First-principles data

Au3Cu (Pm-3m), -1% biaxial strain in the (110) plane; EAM (force field); lowest optical phonon at the zone centre (negative if imaginary) 80.94 cm⁻¹
MoNi (Pmma, No. 51); GGA-PBEsol; lowest optical phonon at the zone centre (negative if imaginary) 72.67 cm⁻¹
Mg2Hg2ZnS5 (R3m), -1.5% biaxial strain in the (11-20) plane; HSE; lowest optical phonon at the zone centre (negative if imaginary) 22.93 cm⁻¹
Ag$_4$IrCu (I422, No. 97); HSE; lowest optical phonon at the zone centre (negative if imaginary) 42.18 cm⁻¹